Formula; Case; Theory; Remark; Lower estimate of log10 of the relative uptake rate, Mo(110) vs. SiO2, at T = 150 °C; Lower estimate of log10 of the relative uptake rate, Mo(110) vs. SiO2, at T = 250 °C; Lower estimate of log10 of the relative uptake rate, Mo(110) vs. SiO2, at T = 350 °C; Upper limit of log10 of the uptake rate on Mo(110) over that on SiO2 at 150 °C; Upper limit of log10 of the uptake rate on Mo(110) over that on SiO2 at 250 °C; Upper limit of log10 of the uptake rate on Mo(110) over that on SiO2 at 350 °C
clean Mo(110) vs. amorphous SiO2 with 4.1 OH/nm²; "initial uptake of bis(ethylbenzene)molybdenum after the inhibitor acetylacetone (enol) (100 Pa; a layer with a one-molecule gap in each cell wherever it stays), precursor pressure at the surface 10 Pa"; transition-state theory on optB88-vdW//r2SCAN+rVV10 (no better than guessing on published processes); "r2SCAN+rVV10 missed its lab check on sticking probabilities; first steps on ideal surfaces, not a film's selectivity; one patch of a glass that a learned potential made; the limits are for a further step that takes 1 s or no time; the slab has a lower form; this approach missed its lab check on selectivity; uptake on Mo(110) may be too high; uptake on SiO2 is rough"; -2.7; -1.3; -1.1; 0.5; 3.0; 4.7